First-principles data

chromium dibromide [P-1], under biaxial strain of -0.5% in the (001) plane by PBE+D3(BJ) → lattice parameter a 3.550 Å, b 3.869 Å, cell parameter along the c axis 6.219 Å, mass per unit volume 4.601 g/cc, average nearest-neighbour interatomic distance 2.515 Å, shortest Cr–neighbor distance in the first coordination shell 2.515 Å; vs lab value: unstrained CrBr2 (monoclinic, C2/m): density = 4.36 g/cm³
CsRbFe4As4 [Cmmm] by PET-OMat-S (machine-learned potential) → lowest ω<sub>opt</sub>(Γ) (< 0 if imaginary) 64.64 cm⁻¹